- a free-standing (101) film of 8 cation layers cut from polar orthorhombic (Pca21) HfO2, polar axis c, with 1 × (O added as a peroxide) on each face per 36 Å² cell: r²SCAN+rVV10 (remark: not checked against measurements; it may have no barrier to the lower form; only metastable) mean bond length of peroxide O bound to 3 cations (at the polarization's positive face) 2.27 Å, mean Bader charge of peroxide O bound to 3 cations (at the polarization's positive face) -0.77 e